First-principles data

[r2SCAN+rVV10] dangling O bond (O bonded to only one Si) near the amorphous SiO2/single-layer MoS2 interface, 0.7 Å from interface 2 on the amorphous SiO2 side (remark: one site in one model; a metastable level in HSE06; includes a wider rearrangement of the stack; the defect moves or rebonds away from this site; the same calculation in HSE06 missed its lab check): (+1/0) charge transition level above the VBM of monolayer MoS2 = 0.75 eV, (0/-1) charge transition level above the VBM of monolayer MoS2 = 0.36 eV
[HSE06+D3(BJ)] interstitial H near the interface of amorphous Al2O3 on monolayer MoS2, 0.4 Å into the monolayer MoS2 from interface 2, bonded to 1 O at charge +1, bonded to 1 Al at charge -1 (remark: one site in one model; a metastable level; not converged with the cell's size; its depth differs with its charge; this method missed its lab check): (0/-1) charge transition level above the VBM of monolayer MoS2 = 0.49 eV, (0/-1) thermodynamic charge transition level referenced to the conduction-band minimum of monolayer MoS2, positive downward = 1.63 eV, trap energy ET − EV for the 0/-1 transition, with respect to the a-Al2O3 valence band = 1.61 eV, trap depth below the conduction band of amorphous Al2O3, 0/-1 transition = 3.82 eV